Calculations on an O atom (neighbours In at 2.11 Å (which has 5 O), In at 2.23 Å (6 O), In at 2.25 Å (5 O), In at 2.42 Å (5 O); 2.62 Å from the defect) at an O vacancy (charge 0; the missing O was bonded to 3 In; nearest metals In at 1.8 Å, In at 1.8 Å, In at 3.0 Å, In at 3.2 Å and In at 3.5 Å) in non-crystalline In–Ga–Zn oxide with [In]:[Ga]:[Zn] = 10:1:1 with r²SCAN (remark: such values missed their lab check; a learned potential made the glass) yield a C_Q (e²qQ/h) of ¹⁷O of 3.85 MHz and a η (EFG) of 0.19. Calculations on the gas-phase insertion Al(CH3)2Cl + SiH2 → Al(SiH2Cl)(CH3)2 with transition-state theory with Eckart tunneling on PBE0-D3(BJ)//ωB97X-D3(BJ) (remark: the same calculation in ωB97M-V missed its lab check on rates; in ωB97M-V at 300 °C it's limited by collisions, so only an upper bound; overstated, as the saddle lies below the reactants; may be far slower at low pressure) yield a log10 of the high-pressure-limit rate constant (cm³ molecule⁻¹ s⁻¹) at 100 °C of -9.3, a log10 of the high-pressure-limit rate constant (cm³ molecule⁻¹ s⁻¹) at 200 °C of -9.3, a log10 of the high-pressure-limit rate constant (cm³ molecule⁻¹ s⁻¹) at 300 °C of -9.2 and a log10 of the high-pressure-limit rate constant (cm³ molecule⁻¹ s⁻¹) at 400 °C of -9.2. With ωB97M-V/SMD//B3LYP-D4, we obtain for the aqueous cleavage of the Y-O bond of YF2(H2O)-OY(OH)2(H2O) (a cluster model of Y2O3) by HF2⁻ (3 further explicit waters, etchant at 1 mol/L, a path on which the metal first binds the new group) (remark: this method missed its lab check; includes the metal's uptake of water; the metal may hold too few waters; forms with a further bridge, which can be much lower, were left out) a ΔE_elec of the reactant complex vs. separated reactants of -178.8 kJ mol⁻¹, a relative electronic energy of TS1 (Y–F bond forming, separated reactants = 0) of -166.9 kJ mol⁻¹, a ΔE_elec of Int1 (incoming non-aqua ligand coordinated to the metal, bond not yet cleaved) relative to infinitely separated reactants of -211.7 kJ mol⁻¹, an E_elec of the Y–F bond-forming transition state TS2 relative to the sum of the isolated reactant energies of -181.3 kJ mol⁻¹, an electronic energy ΔE of intermediate 2 measured from the isolated reactants, with the bond retained and a new non-aqua ligand on the metal of -228.2 kJ mol⁻¹ and an electronic energy of the third saddle point (Y-O breaking) relative to the separated-reactant limit of -176.2 kJ mol⁻¹. With r2SCAN on r2SCAN+rVV10 geometries, we obtain for intact adsorbed SiH(NMe2)3 on bare TiN(100) (coverage 0.86 per nm²) an electron work function (EWF) with adsorbate of 2.42 eV. Calculations on F on O's site next to a vacancy of O in monoclinic HfO2 (P21/c) (on the O site with 3 Hf neighbours at a mean 2.08 Å and the O site with 3 Hf neighbours at a mean 2.08 Å, net spin 0 μB at charge +3 and 1 μB at charge +2) with HISS (remark: the pair isn't bound at some charges; from an extrapolated curve; such barriers missed their lab check, and real ones can be far lower) yield a classical electron capture barrier at charge +3 from the configuration coordinate diagram of 0.26 eV. Calculations on an unsupported (111) film with a thickness of 1.86 nm, made of cubic copper (Cu) (Fm3̄m) (9 atomic planes, ordered array of 9 O adatoms per nm² on the upper surface) with r²SCAN (remark: magnetic here, unlike the bulk, perhaps spuriously) yield a relaxed interlayer distance between layers 1 and 2 from the top of 2.101 Å, a relaxed interlayer distance between layers 2 and 3 from the top of 2.062 Å and a relaxed interlayer distance between layers 3 and 4 from the top of 2.070 Å. Calculations on rhombohedral LaNi₂Si (R3̄m) with HSE06 (remark: not checked against measurements) yield a Fermi surface area (both spin channels included) of 26.0 Å⁻², a mean Fermi velocity vF of 7.30 ×10⁵ m/s and a DOS at EF of 0.441 states/(eV atom). With r²SCAN, we obtain for a free-standing 1.35 nm thick (110) film of W (Im-3m) (6 atomic layers) (remark: this method missed its lab check on elements' work functions) a work function Φ of 4.86 eV. With HSE06, we obtain for interstitial W in trigonal Te (P3121) (remark: a lower state may be missing; a charge may not be stable; a further charge may be stable; this method missed its lab check) a highest stable charge q of 3 e and a lowest stable defect charge state of -2 e. With r2SCAN+rVV10, we obtain for one triplet O2 molecule in Si₂₂C₂₂O₃₃H₆₆ model of organosilicate glass (SiCOH) with a methyl-to-silicon ratio of 1 (remark: not checked against measurements; the glass is a bond-switching model; the search can miss sites where the gas takes an electron or reacts; in some cells a lower path may be missing, or what the saddle joins is unconfirmed, or the barrier is only a lower bound for its path, or the top is approximate, as no saddle converged, or the gas only turns or shifts at the saddle, or one of the path's saddles is unconfirmed, so the barrier may be too low) a median permeation barrier over 5 cells (highest point on the lowest-barrier path through the glass, relative to the free gas) of 0.07 eV, a permeation barrier including zero-point energy, from the gas phase to the top of the easiest path through the glass (median over 5 cells) of 0.09 eV, a migration barrier from the lowest-energy site to the highest saddle point on the most favorable path through the glass, median across 5 simulation cells of 0.32 eV and an E_top − E_site for diffusion, ZPE included (highest point of the easiest path through the glass above the lowest-energy site, 5-cell median) of 0.32 eV. With rev-vdW-DF2//r2SCAN+rVV10, we obtain for the reaction AsH3 → AsH2* + H* on Si₀.₅Ge₀.₅(100)(2×1) at 1 ML Cl coverage (one Cl on each dimer atom) (1.22 nm² of surface per supercell) (remark: r2SCAN+rVV10 missed its lab check on barriers; one random arrangement of the alloy) an activation barrier from the adsorbed state of 1.55 eV and an ETS relative to the separated reactants of 1.41 eV. With harmonic transition-state theory on r2SCAN+rVV10//rev-vdW-DF2, we obtain for the reaction CH4* → CH3* + H* on Si-terminated HfSi(210) (axes b < c < a) (remark: the same calculation in rev-vdW-DF2 missed its lab check on barriers) a log10 of the forward rate coefficient in s⁻¹ at 200 °C of 1.5, a log10 of the forward rate coefficient in s⁻¹ at 300 °C of 3.4, a log10 of the forward rate coefficient in s⁻¹ at 400 °C of 4.7, a log10 of the site-normalized backward rate constant in s⁻¹ at unit coverages, 300 °C of 9.0 and a log10 of the fraction of gas-phase collisions with the surface that lead to reaction at 300 °C of -7.9. With r²SCAN, we obtain for an In atom (with a share of the trapped electrons; neighbours O at 2.11, 2.17, 2.21 and 2.54 Å; nearest metal Zn at 2.73 Å; 1.75 Å from the defect) at an O vacancy holding one H (charge -1; as H on metal; the missing O was bonded to 3 In and 1 Ga; nearest metals Zn at 1.4 Å, In at 1.8 Å, In at 2.3 Å, Ga at 3.0 Å and Ga at 3.5 Å) in InGaZnO₄ in a low-density amorphous state at 5.53 g/cm³ (remark: such values missed their lab check, which had only other elements; a learned potential made the glass; metals trap two of the electrons, and in HSE06 such forms are almost never as stable as charge +1; includes a lasting rearrangement of the glass) a nuclear quadrupole interaction constant C_Q(¹¹⁵In) of -284 MHz and a η (EFG) of 0.32. With scalar-relativistic CCSD(T), we obtain for an isolated pair of neutral Ar and Ti atoms (lowest electronic state found, classical scattering by the repulsive part of the potential, by centre-of-mass energy) (remark: not checked against measurements; less sure, as one determinant describes the pair poorly) a transport cross section at 1000 eV of 0.943 Å² and a transport cross section at 3000 eV of 0.421 Å². Calculations on the reaction GaH(g) → GaH* (adsorption of a growth species) on clean (112̄0) surface of AlN (simulation box cross-sectional area: 1.07 nm2) with r2SCAN+rVV10 (remark: not checked against measurements) yield an adsorption energy (negative if bound) of -2.80 eV. Calculations on a substrate-free ZrO₂ film with a thickness of 8 cation layers, cut parallel to the (101) plane of the polar Pca21 crystal (polar axis ∥ c, biaxial strain ε = +1.5%, uncapped) with r2SCAN+rVV10 (remark: not checked against measurements; includes the effect of the field from its faces' net charge; it may have no barrier to the lower form; only metastable) yield a surface excess energy per unit area, averaged over both sides and referenced to the equally strained crystal of 2.078 J/m2, an energy relative to the unstrained bulk monoclinic (P21/c) phase of 670.9 meV per cation and an E − E_min (E_min: lowest energy found for this film) of 76 meV per cation. With scalar-relativistic r2SCAN, we obtain for an isolated neutral F–Sn atom pair (ΔE = E_pair − ΣE_atom, lowest electronic state identified) (remark: not checked against measurements) a potential energy of interaction with the atoms 0.2 Å apart of 8314.3 eV, a potential energy of interaction with the atoms 0.25 Å apart of 5119.1 eV, a potential energy of interaction with the atoms 0.3 Å apart of 3360.6 eV, a potential energy of interaction with the atoms 0.35 Å apart of 2335.3 eV, a potential energy of interaction with the atoms 0.4 Å apart of 1683.4 eV and a potential energy of interaction with the atoms 0.45 Å apart of 1226.9 eV. Calculations on HfCp2Me2 adsorbed on hydroxylated α-Al2O3(0001), with 15.3 bridging OH per nm² (coverage 0.73 × 10¹⁴ cm⁻², molecular state) with r2SCAN+rVV10 yield a net Bader charge of the adsorbate of 0.00 e and a ΔE_vac on adsorption of 0.39 eV. With HSE06, we obtain for aurostibite (gold diantimonide) (cell and coordinates from the r²SCAN meta-GGA) a ballistic conductance per unit area across the (001) plane of 0.478 ×10¹⁵ S/m², a ballistic conductance per unit area across the (110) plane of 0.434 ×10¹⁵ S/m² and a ballistic conductance per unit area across the (111) plane of 0.439 ×10¹⁵ S/m². Calculations on the reaction O-H* + SiH2I2 → O-SiHI2* + H2 (first ligand exchange) on (101) surface of α-cristobalite SiO₂ with 4.9 Q³ silanols per nm² (simulation box cross-sectional area: 1.63 nm2) with transition-state theory on HSE06-D3(BJ)//r2SCAN+rVV10 (remark: r2SCAN+rVV10 missed its lab check on barriers) yield a log10 of the pseudo-first-order rate constant (s⁻¹) for reaction of a free site with the gas at 1 Torr and 100 °C of -10.8, a log10 of the pseudo-first-order rate constant (s⁻¹) for reaction of a free site with the gas at 1 Torr and 200 °C of -8.5, a log10 of the pseudo-first-order rate constant (s⁻¹) for reaction of a free site with the gas at 1 Torr and 300 °C of -7.0, a log10 of the pseudo-first-order rate constant (s⁻¹) for reaction of a free site with the gas at 1 Torr and 400 °C of -6.0, a lg(k/s⁻¹) for passage over the barrier from the adsorbed state at 100 °C of -7.7 and a lg(k/s⁻¹) for passage over the barrier from the adsorbed state at 200 °C of -3.6. Calculations on the gas-phase reaction Nb(SiMe3)Cl4 → NbCl4 + SiMe3 with PBE0-D3(BJ) (remark: not checked against measurements) yield a reaction enthalpy for bond cleavage at 298 K of 150.5 kJ mol⁻¹ and a reaction entropy at a temperature of 298 K and a pressure of 1 bar of 177 J/(mol K). Calculations on the gas-phase dissociative electron attachment e⁻ + InMe(NEt2) → InMe⁻ + NEt2 with B2GP-PLYP-D3(BJ)//ωB97X-D3(BJ) (remark: not checked against measurements) yield a thermochemical threshold Eth(0 K) of 0.97 eV. Calculations on the MnP-type NiSi(010)–C–MnP-type NiSi(010) junction with 3.5 C atoms per nm² (stack given from the bottom upwards, close-packed rows aligned) with RPBE (remark: the same calculation in r2SCAN missed its lab check; an idealized interface; the parted faces rebuild) yield a W_sep,min of 2.75 J/m2. Calculations on a Ga atom (bonded to 4 O; 3.67 Å from the defect) at interstitial H (charge -1; as a hydroxyl; nearest metals Ga at 2.4 Å, In at 2.6 Å, Zn at 2.7 Å, In at 2.7 Å and In at 2.9 Å) in non-crystalline In–Ga–Zn oxide with [In]:[Ga]:[Zn] = 3:1:2 with r²SCAN (remark: not checked against measurements; a learned potential made the glass; metals trap two of the electrons, and in HSE06 such forms are almost never as stable as charge +1; includes a lasting rearrangement of the glass; without the cell's charged background, about 0.2 eV higher per unit of positive charge; with the core hole its sign may differ) yield an initial-state chemical shift of the Ga 1s binding energy from its mean in the defect-free film of 0.15 eV and a ΔEB(Ga 1s, initial state) with respect to the same site in the defect-free cell of 0.04 eV.